{"compound": "Ru-Ti-Al compound RuTi3Al4", "space_group": "P4/mmm, no. 123", "method": "MACE-MPA-0 (machine-learned potential)", "elastic modulus C44 [GPa]": 114.6, "Poisson's ratio νH in the Hill approximation": 0.335, "aggregate compressional wave velocity VP [km s⁻¹]": 6.845, "polycrystalline transverse sound velocity [km s⁻¹]": 3.411, "Debye temperature from elastic constants [K]": 457.6}
{"compound": "vanadium platinum sulfide VPt2S6", "space_group": "P-3m1, no. 164", "method": "rev-vdW-DF2+SOC", "computed Eg [eV]": 0.0}
{"compound": "Nb-Ru-Sn compound Nb2Ru3Sn2", "space_group": "R3m, no. 160", "method": "r2SCAN", "volume [Å3/atom]": 18}
{"compound": "indium fluoride InF", "system": "2D sheet", "method": "r2SCAN", "computed Eg [eV]": 2.1}